| crystal | space group | method | imaginary part of the interband dielectric function at 0.5 eV | imaginary part of the interband dielectric function at 0.75 eV | imaginary part of the interband dielectric function at 1 eV | imaginary part of the interband dielectric function at 1.25 eV | imaginary part of the interband dielectric function at 1.5 eV | imaginary part of the interband dielectric function at 2 eV |
|---|---|---|---|---|---|---|---|---|
| CuRu$_2$Y$_6$ | Immm | r2SCAN | 71 | 46 | 36 | 33 | 25 | 21 |